compound & case & theory & remark & Ea relative to separately adsorbed reactants [eV] \\
\hline
acac* + O* → CH₃C(O)CHC(CH₂)O* + OH* on the Ru(0001) surface & acac: acetylacetonate & RPBE//rev-vdW-DF2 & - & 1.36 \\
HCOOH* + Cl* -> HCOO* + HCl* on Mo (321) & - & rev-vdW-DF2 & this method missed its lab check & 1.49 \\